Simulation summary

short-circuited Mo(110)/Hf₀.₅Zr₀.₅O₂(001)/Mo(110) capacitor with a polar Pca2_1 film, 8 cation planes thick, ordered alloy, bcc Mo strained to fit the film, abrupt single-domain model, polarization counted from cubic fluorite, with Zr in place of all the outermost cations at its top interface
functional: TASK on r2SCAN+rVV10 geometries
remark: not checked against measurements
difference in average electron barrier height of the two interfaces (polarization up minus down): 0.29 eV

adsorbate-free Mo(110), band of the symmetric Mo-F stretch of F bonded to three Mo (one mode per cell) at the reacting site after the step WF6 → WF5* + F*, lateral cell size 1.1 nm²
functional: rev-vdW-DF2
remark: such values missed their lab check in r2SCAN+rVV10; the product may have lower forms
harmonic wavenumber: 396 1/cm

aluminum nitride, strontium at the aluminum position (Sr_Al), charge +2, spin 3/2, about Cs symmetry, nucleus: Al with 4 N at 1.85 to 1.92 Å, 1.92 Å from the atom with the most spin, mean of 2 alike
functional: PBEsol on HSE06 geometries
remark: the ground state is unsure
²⁷Al nuclear quadrupole coupling constant (NQCC): 6.00 MHz
Voronoi spin population of the atom: -0.001 electrons

a Ga vacancy near the interface of pseudomorphic Al0.25Ga0.75N on GaN(0001), 4.2 Å into the GaN from interface 2, the N face, (000-1), of GaN against Al0.25Ga0.75N, at a site bonded to 4 N
functional: r²SCAN
remark: one site in one model; a broken-symmetry spin state; the same calculation in HSE06 missed its lab check
effective correlation energy U_eff at charge state 0: 0.89 eV

CH₃NC(CH₂)N* → CH₃NC(CH)N* + H* on θ-CuAl₂(101) (Al/Cu-terminated)
functional: rev-vdW-DF2
remark: this method missed its lab check
activation energy from the adsorbed reactant: 1.04 eV

CH₂OH on Cl/Ru(0001) at an Cl precoverage of 5.9 atoms/nm², simulation cell of 1.02 nm² in the surface plane
functional: RPBE//rev-vdW-DF2
remark: the same calculation in rev-vdW-DF2 missed its lab check on clean surfaces
formation energy relative to CH₄(g), H₂O(g) and H₂(g): 1.86 eV
E_ads − E_ads(clean surface), positive if weaker: 0.15 eV

amorphous In-Ga-Zn-O (In:Ga:Zn = 2:1:3), mean spectrum of 8 random O atoms, sample 7, generated by quenching, no defect introduced, smeared by 1 eV, energy axis anchored to the peak position measured for ZnO
functional: r2SCAN with a full core hole
remark: such values missed their lab check; a learned potential made the glass
leading-edge position of the O K-edge XAS at σ_abs = 0.25 Mb: 532.00 eV
O K-edge XAS centroid (528–548 eV): 538.47 eV
position of the only O K-edge absorption peak: 535.0 eV

amorphous In-Ga-Zn-O (In:Ga:Zn = 1:2:1), O atom (bonded to 2 Ga and 1 Zn; 3.63 Å from the defect) at interstitial H (charge -1; as a hydroxyl; nearest metals In at 2.5 Å, Zn at 2.6 Å, In at 2.7 Å, In at 2.7 Å and Zn at 2.8 Å)
functional: LAK on r2SCAN geometries
remark: such values missed their lab check; a learned potential made the glass; it may ionize in a larger cell; metals trap two of the electrons, and in HSE06 such forms are almost never as stable as charge +1; includes a lasting rearrangement of the glass
¹⁷O quadrupole coupling C_Q (eQV_zz/h): 4.70 MHz

amorphous In-Ga-Zn-O (In:Ga:Zn = 5:1:6), O atom (bonded to 2 In and 2 Zn; 2.89 Å from the defect) at interstitial H (charge +1; as a hydroxyl; nearest metals Zn at 2.4 Å, Zn at 2.4 Å, In at 2.6 Å, Ga at 2.7 Å and In at 2.9 Å)
functional: LAK on r2SCAN geometries
remark: such values missed their lab check; a learned potential made the glass
¹⁷O quadrupole coupling C_Q (eQV_zz/h): 2.97 MHz

amorphous SiO₂ with an OH coverage of 4.1 nm⁻², etch step (*O)2SiF2 + HF(g) + NH3(g) → (*O)SiF3 + *OH + NH3(g) (HF breaking the Si-O back bond, with NH3 as the proton's relay), site with one Si atom initially bonded to two F (1.58, 1.58 Å) and two O (1.59, 1.61 Å), 1.45 nm² surface cell
functional: HSE06-D3(BJ)//r2SCAN+rVV10
remark: not checked against measurements; a better way to the gas may need less; one patch of a glass that a learned potential made; one site of one small amorphous model; the product is barely a minimum; the reference surface relaxed to a lower form; the surface is metastable, as it has a lower form
energy to desorb the gaseous product: 0.81 eV

(0001)-oriented β-Si₃N₄ with surface concentrations of 6.0 × 10¹⁴ NH₂/cm² and 6.0 × 10¹⁴ NH/cm², C atom (in a molecule with no bond to the surface; bonded to H, 2 C and Zr; one of 5 alike) of intact adsorbed ZrCp(NMe2)3, surface coverage 0.67 nm⁻²
functional: r2SCAN ΔSCF on r2SCAN+rVV10 geometries
remark: not checked against measurements
core-level C 1s binding-energy shift relative to C bonded to H, 2 C and Zr in gaseous ZrCp(NMe2)3: -0.57 eV
initial-state part of the C 1s shift (relative to C bonded to H, 2 C and Zr in gaseous ZrCp(NMe2)3): 0.05 eV
final-state (screening) part of the C 1s shift (relative to C bonded to H, 2 C and Zr in gaseous ZrCp(NMe2)3): -0.62 eV

sapphire (alumina), gallium–zinc defect pair (Ga_Al–Zn_Al), charge -1, atom: O with 2 Al at 1.80 to 1.88 Å, 1 Zn at 1.94 Å and 1 Ga at 2.00 Å, 1.9 Å from the defect
functional: r2SCAN ΔSCF
remark: such values missed their lab check
O 1s binding energy shift with respect to the pristine bulk: -0.88 eV
initial-state O 1s binding-energy shift with respect to the pristine crystal: -0.64 eV
ΔEB(O 1s) due to final-state effects (vs. the pristine host): -0.24 eV

bare CoSi2(111), ending in a Si-Co-Si trilayer, Br atom (bonded to Ti, and to Si and Co of the surface; one of 2 alike) of intact adsorbed TiBr4, coverage 0.91 per nm²
functional: r2SCAN ΔSCF on r2SCAN+rVV10 geometries
remark: not checked against measurements; partly dissociated, with a bond stretched by over 18%; at best metastable, as a reacted form is lower
BE(Br 3d5/2) + Φ(adsorbate-free surface) − BE(Br 3d5/2, Br bonded to Ti in TiBr₄ gas): -1.59 eV
Br 3d5/2 BE shift, initial-state part (adsorbate-free surface WF added, reference: Br bonded to Ti in gas-phase TiBr₄): 0.94 eV
electronic relaxation part of the work-function-corrected bromine 3d5/2 XPS shift vs. Br attached to Ti in TiBr₄ vapour (Φ of the adsorbate-free surface added): -2.53 eV

nickel disilicide (space group No. 225), antimony at the silicon position (Sb_Si)
functional: RPBE on r2SCAN geometries
remark: not checked against measurements
heat of solution of antimony (references: bulk Sb and bulk Si): 1.74 eV

product complex of the gas-phase ligand exchange Rh(C2H4)2(acac) + SiH3N(CH3)2 → Rh(N(CH3)2)(C2H4)2 + SiH3OC(CH3)(CHC(CH3)(O)), singlet; acac: acetylacetonate
functional: ωB97M-V//ωB97X-D3(BJ)
remark: not checked against measurements
relative enthalpy ΔH at 298 K (isolated reactants taken as zero): -15.2 kJ/mol

amorphous In-Ga oxide (In:Ga = 1:5), O atom (of a hydroxyl; neighbours Ga at 1.93 Å (which has 4 O), Ga at 2.03 Å (5 O), In at 2.46 Å (6 O); H at 0.997 Å; 1.0 Å from the defect) at interstitial H (charge +1; as a hydroxyl; nearest metals Ga at 2.5 Å, In at 2.6 Å, Ga at 2.6 Å, Ga at 2.7 Å and In at 2.8 Å)
functional: r2SCAN with a full core hole
remark: such values missed their lab check; a learned potential made the glass
O K-edge absorption onset shift relative to the same atom without the defect: 1.73 eV
defect-induced shift of the same atom's O K-edge absorption centroid: 0.80 eV